## Ti3GeC2 [P63/mmc], (0001) surface
r²SCAN results
remark: on the Ti side of (0001), nearest to Ti
transition-state energy for splitting H2 in r2SCAN: 0.12 eV